rev-vdW-DF2 gives Ti3TaGe2 (P-3m1) a density of electronic states g(E) within roughly 0.2 eV on either side of the Fermi level of 0.631 states/eV per atom.
vdW-DF-C09 predicts that La2AgAl7 (P4mm) (remark: doubtful: the average over energy may be far from the value at the Fermi level itself, and can even change the other way) has a density of electronic states g(E) within roughly 0.2 eV on either side of the Fermi level of 0.381 states/eV per atom.
DFT (r2SCAN) gives tetragonal GaNi2Cd (P4/mmm) (on the lattice of MgNi2Ga) a density of electronic states g(E) within roughly 0.2 eV on either side of the Fermi level of 0.510 states/eV per atom, an average Fermi velocity of 5.635 10⁵ m/s, an intraband plasma frequency ω_p (isotropic average) of 6.626 eV, a basal-plane Drude plasma energy ħω_p of 6.808 eV, a c-axis Drude plasma frequency of 6.247 eV and a mean ρ_0 × λ over crystal directions of 7.552 10⁻¹⁶ Ω m².
optB86b-vdW predicts that tetragonal BiLiCa (I4/mmm) (on the lattice of CaMgBi) has a density of electronic states g(E) within roughly 0.2 eV on either side of the Fermi level of 0.307 states/eV per atom.
hybrid DFT (HSE06) predicts that Sc2AsTe (P63/mmc) has a density of electronic states g(E) within roughly 0.2 eV on either side of the Fermi level of 0.434 states/eV per atom.
DFT-LDA predicts that tetragonal SnAuCu (P4/nmm) has a density of electronic states g(E) within roughly 0.2 eV on either side of the Fermi level of 0.362 states/eV per atom.
hybrid DFT (HSE06) gives orthorhombic ordered Hf0.75Zr0.25 (Pmm2) (on the lattice of Sc3Zr) a density of electronic states g(E) within roughly 0.2 eV on either side of the Fermi level of 0.519 states/eV per atom and an average Fermi velocity of 5.365 10⁵ m/s.
DFT (r2SCAN) predicts that orthorhombic Pd2Nb5Hf (Immm) (+2% biaxial strain in the (100) plane, other dimensions held) has a density of electronic states g(E) within roughly 0.2 eV on either side of the Fermi level of 1.075 states/eV per atom, a strain energy of 15.41 meV atom⁻¹ and an average in-plane stress (σ_xx + σ_yy)/2 (tensile > 0) of 6.675 GPa.